Simulation summary

transition-state theory on r²SCAN+rVV10 (no better than guessing on published processes) predicts that the initial uptake of bis(cyclopentadienyl)dimethylhafnium with no inhibitor on bare (001) face of TiSi2 in the C54 structure versus a-SiO2 with an areal OH density of 4.1 nm⁻² (gas-phase precursor at a pressure of 10 Pa) (remark: this method missed its lab check on sticking probabilities; first steps on ideal surfaces, not a film's selectivity; one patch of a glass that a learned potential made; the slab has a lower form; this approach missed its lab check on selectivity) has a log₁₀ of the uptake selectivity ratio, TiSi2(001) over SiO2, at 150 °C of 0.0, a log₁₀ of the uptake selectivity ratio, TiSi2(001) over SiO2, at 250 °C of 0.0 and a log₁₀ of the uptake selectivity ratio, TiSi2(001) over SiO2, at 350 °C of 0.3.